{"formula": "Fe3Al3O6(BO3)2", "sg": "P21/m", "xc": "r2SCAN", "total magnetic moment per atom [Bohr magnetons per atom]": 0.00}